Simulation summary

According to PBEsol, MoNi2Si3 (R3m, #160) (remark: doubtful: it relaxed to a cell whose proportions differ from the given one's by over 8%) has a N(E) within ~0.4 eV of EF of 0.478 states/eV per atom.
According to PBEsol, Sr2LaTaO6 (R-3, #148) has an electron effective mass of 0.68 m_e.
At the MACE-MPA-0 (machine-learned potential) level, Pt4Ag (I4/m, #87) (lattice parameters set to Pt4Cu values) shows a frequency of the lowest Γ-point optical mode (negative values denote imaginary frequencies) of 104.0 cm⁻¹.
According to GW (G0W0@HSE06), BSi2As (I-42d) has a calculated minimum direct energy gap of 0.764 eV.
According to r2SCAN+D3(BJ)-ATM, K2Li2SnTe4 (Fmm2, #42) has a calculated band-gap energy of 1.35 eV.
According to MS-PBEl, La2AgMg (Amm2) (remark: doubtful) has a N(E) within ~0.2 eV of EF of 0.958 states/eV per atom.
According to PBEsol+DMFT, V6SnSb (Pm-3) has a calculated band-gap energy of 0.00 eV.
According to PET-OMAD-S (machine-learned potential), AuInPd2 (Pmm2, #25) has a formation energy per atom of -0.30 eV/atom.